crystal & symmetry & case & functional & remark & result \\
\hline
S diffusion along the Σ19 (331)[1-10] symmetric tilt grain boundary in fcc Cu & - & - & DFT-PBEsol & the same calculation in r2SCAN missed its lab check & ΔE for moving the solute from its most stable bulk Cu site to the segregation site (negative = downhill) -0.63 eV \\
aqueous-phase hydrolysis of the Y-O linkage by water in the YCl₂(H₂O)-OY(OH)₂(H₂O) cluster representing Y₂O₃ & - & microsolvated by 3 additional waters, hydrolysis in pure water & ωB97M-V/C-PCM//B3LYP-D4 & this method missed its lab check; includes the metal's uptake of water; the metal may hold too few waters; forms with a further bridge, which can be much lower, were left out & ΔG of the reactant complex vs. separated reactants (25 °C) -174.5 kJ/mol \\
ordered Hf₀.₅Zr₀.₅O₂ & Pc & S replacing O, on the O sublattice with 2 Hf and 1 Zr neighbours, average bond length 2.11 Å, total magnetization 1 μB for q = +1 and 0 μB for q = 0 & DFT (r2SCAN) & one charge is never the lowest (negative U) & generalized coordinate change ΔQ, charge states +1/0 2.53 amu^½ Å; maximum atomic displacement between charge states +1 and 0 0.21 Å \\
interstitial Mn atom in amorphous hydrogenated silicon nitride, a-SiN:H, containing 20 at.% H & - & q = +3, midgap Fermi level, mean over the most stable site in each supercell & DD-PBE0 on r2SCAN geometries & not checked against measurements; the glass is a bond-switching model; the guest binds to a flaw of the glass in some cells & E_sol vs. isolated Mn atom 1.45 eV \\